DFT results

[DFT (r2SCAN)] Tl2SrTa2O7 (I4/mmm): gap slope with pressure = -70.1 meV/GPa, calculated gap slope with log volume = 4.23 eV, calculated least direct gap slope with log volume = 1.75 eV, hydrostatic bulk modulus = 60.3 GPa
[DFT (r2SCAN)] BaHfV2O8 (P-3m1): gap slope with pressure = 13.4 meV/GPa, calculated gap slope with log volume = -0.93 eV, calculated least direct gap slope with log volume = -0.93 eV, hydrostatic bulk modulus = 69.4 GPa
[r2SCAN+rVV10] YCuTe2 (P3m1): gap slope with pressure = -48.9 meV/GPa, calculated gap slope with log volume = 2.80 eV, calculated least direct gap slope with log volume = 1.67 eV, hydrostatic bulk modulus = 57.2 GPa
[r2SCAN+rVV10] Sm3Au3Sb4 (I-43d) (remark: 4f levels left out): gap slope with pressure = -1.3 meV/GPa, calculated gap slope with log volume = 0.11 eV, calculated least direct gap slope with log volume = -1.42 eV, hydrostatic bulk modulus = 89.5 GPa
[r2SCAN+U] FeRhTeO6 (P42nm): gap slope with pressure = 22.6 meV/GPa, calculated gap slope with log volume = -4.87 eV, calculated least direct gap slope with log volume = -4.87 eV, log moment slope with log volume = 0.06, hydrostatic bulk modulus = 216 GPa
[r2SCAN+U] MnW3(PO4)6 (R3): gap slope with pressure = -18.4 meV/GPa, calculated gap slope with log volume = 1.19 eV, calculated least direct gap slope with log volume = 1.14 eV, log moment slope with log volume = 0.00, hydrostatic bulk modulus = 64.7 GPa
[r2SCAN+rVV10] TaNbS4 (Pm): gap slope with pressure = -25.6 meV/GPa, calculated gap slope with log volume = 0.94 eV, calculated least direct gap slope with log volume = 0.49 eV, log moment slope with log volume = 0.51, hydrostatic bulk modulus = 36.8 GPa
[r2SCAN+rVV10] AgC4N3 (Ima2): gap slope with pressure = -63.4 meV/GPa, calculated gap slope with log volume = 1.35 eV, calculated least direct gap slope with log volume = 1.38 eV, hydrostatic bulk modulus = 21.3 GPa
[DFT (r2SCAN)] TeO2 (Fdd2): gap slope with pressure = -22.9 meV/GPa, calculated gap slope with log volume = 0.76 eV, calculated least direct gap slope with log volume = -0.75 eV, hydrostatic bulk modulus = 33.3 GPa; vs expt.: TeO2 (paratellurite, P41212): bulk modulus = 44.4 GPa (powder, isothermal, diamond anvil cell XRD)
[DFT (r2SCAN)] ZnTeO4 (P2/c): gap slope with pressure = 14.6 meV/GPa, calculated gap slope with log volume = -2.03 eV, calculated least direct gap slope with log volume = -2.81 eV, hydrostatic bulk modulus = 139 GPa
[DFT (r2SCAN)] BaTeO3 (P21/m): gap slope with pressure = -39.2 meV/GPa, calculated gap slope with log volume = 1.85 eV, hydrostatic bulk modulus = 47.3 GPa
[r2SCAN+rVV10] C5H4CuN2O4 (P2_1/c): gap slope with pressure = -52.2 meV/GPa, calculated gap slope with log volume = 1.40 eV, calculated least direct gap slope with log volume = 1.39 eV, log moment slope with log volume = 0.08, hydrostatic bulk modulus = 26.7 GPa